Simulation summary

PBEsol predicts that the Li-Nb-Rh-In compound LiNbRhIn (space group F-43m) (keeping the LiNbRhAl lattice) has a compression modulus of 223 GPa.
PET-OMat-S (machine-learned potential) gives LaAlH6 (space group R-3m) a compression modulus of 68 GPa.
PBEsol predicts that MgZn₅Se₂Te₄ (space group P3m1) (keeping the MgCd₅Se₂Te₄ lattice) has a compression modulus of 21 GPa.
LDA predicts that the lead bismuth iodide Pb₂BiI (space group R-3m) has a compression modulus of 40 GPa.
rev-vdW-DF2 predicts that InB₃N₄ (space group Cm) has a compression modulus of 144 GPa.
r²SCAN predicts that CsNa₂PSe₄ (space group I-42m) has a compression modulus of 21 GPa.
PBEsol predicts that ScAgS2 (space group P3m1) has a compression modulus of 80 GPa.
PBEsol predicts that Na2CdPb (space group Cmcm) has a compression modulus of 19 GPa.
r²SCAN predicts that Cd3Hg2S5 (space group Imm2) has a compression modulus of 60 GPa.
MACE-MPA-0 (machine-learned potential) predicts that the V-W-Sn compound VW₅Sn₂ (space group P-4m2) has a compression modulus of 281 GPa.
PET-OMat-S (machine-learned potential) gives the Nb-W-Co-Pt compound Nb₂WCo₄Pt (space group Pmmm) a compression modulus of 220 GPa.
PBEsol predicts that the cesium sodium tantalum selenide CsNa₂TaSe₄ (space group I-42m) has a compression modulus of 19 GPa.
PET-OMat-S (machine-learned potential) predicts that the Ba-Pd-Ag compound Ba₃Pd₂Ag₂ (space group Immm) has a compression modulus of 30 GPa.
r²SCAN predicts that ordered Ba₀.₂₅Ca₀.₇₅S (space group P4/mmm) has a compression modulus of 54 GPa.
MACE-MPA-0 (machine-learned potential) predicts that Sr2Ni4GeP3 (space group Amm2) has a compression modulus of 39 GPa.
PBEsol gives InB₂NSb₂ (space group P3m1) (keeping the GaB₂NSb₂ lattice) a compression modulus of 143 GPa.
PET-OMat-S (machine-learned potential) gives ordered CdGe₀.₅Si₀.₅As₂ (space group P1) a compression modulus of 50 GPa.
PBEsol predicts that antiperovskite Ba₃SnO has a compression modulus of 41 GPa.
PET-OMat-S (machine-learned potential) gives ordered CsRbCuP₀.₅As₀.₅ (space group Pm) a compression modulus of 16 GPa.
MACE-MPA-0 (machine-learned potential) predicts that AlPO₂Se₂ (space group P1) has a compression modulus of 22 GPa.
SevenNet-l3i5 (machine-learned potential) predicts that the yttrium hafnium oxide Y₃HfO (space group Pm-3m) has a compression modulus of 89 GPa.
r²SCAN gives MnNiSe2O8 (space group P-3m1) (remark: not the ground state) a compression modulus of 97 GPa.
PET-OMAD-S (machine-learned potential) gives SrLaLiSTe₂ (space group Cmcm) a compression modulus of 40 GPa.
MACE-MPA-0 (machine-learned potential) gives Cr11Si5 (space group Pm-3m) a compression modulus of 194 GPa.
SevenNet-l3i5 (machine-learned potential) gives Ta7V (space group R-3m) a compression modulus of 197 GPa.
MACE-MPA-0 (machine-learned potential) predicts that the gadolinium nickel oxide GdNiO₂ (space group R-3m) has a compression modulus of 114 GPa.
PBEsol predicts that the hafnium platinum silicide Hf₂PtSi₂ (space group C2/m) has a compression modulus of 181 GPa.
HSE06 predicts that the zirconium niobium carbide Zr₄NbC₄ (space group I4/m) has a compression modulus of 205 GPa.
PET-MAD-S 1.6 (machine-learned potential) predicts that MoSi2-type Au₂Al has a compression modulus of 130 GPa.
r²SCAN gives Mg5CrNi2O8 (space group P4/mmm) a compression modulus of 181 GPa.
HSE06 gives the potassium zinc phosphide KZnP (space group P-6m2) (keeping the RbZnP lattice) a compression modulus of 30 GPa.
MACE-MPA-0 (machine-learned potential) predicts that the Sc-Rh-Ga compound ScRhGa (space group Pnma) has a compression modulus of 112 GPa.